Computed values

- CoNi4Zn5 in P4/mmm: r²SCAN log moment slope with log volume 0.93, hydrostatic bulk modulus 163 GPa
- YNi4Ag in F-43m: r²SCAN log moment slope with log volume 1.50, hydrostatic bulk modulus 149 GPa